DFT results

According to PET-MAD, monoclinic La2SiBr2 in C2/m (temperature: 1200) has a mean αL (300–1200 K) from uMLIP molecular dynamics of 15.5 ppm/°C and a thermal expansion anisotropy (max − min over the cell axes) from 300 K to 1200 K in MD with a universal interatomic potential of 30.7 ppm/°C. According to PET-MAD, by classical dynamics, cubic La3TlN in Pm-3m (temperature: 1200) has a mean αL (300–1200 K) from uMLIP molecular dynamics of 13.0 ppm/°C. At the PET-MAD level, tetragonal CsCaSb in P4/nmm (temperature: 1200) shows a mean αL (300–1200 K) from uMLIP molecular dynamics of 23.5 ppm/°C and a thermal expansion anisotropy (max − min over the cell axes) from 300 K to 1200 K in MD with a universal interatomic potential of 2.8 ppm/°C.